compound, space group, system, theory, DOS within ~0.2 eV of EF [states/eV per atom], mean carrier speed at the Fermi energy [10⁵ m/s]
WTiN, R3m, constrained to the WMoN lattice, DFT-LDA, 0.715, 3.326